Calculations on CuAlP2S6 (space group R3) with r²SCAN+rVV10 yield a layer strain when freed of 0.0 %, a layer spacing in the crystal of 6.45 Å and a shortest contact between layers of 3.71 Å. With r²SCAN+rVV10, we obtain for PbBiO2F (space group P3m1) a layer strain when freed of 0.0 %, a layer spacing in the crystal of 6.12 Å and a shortest contact between layers of 2.94 Å.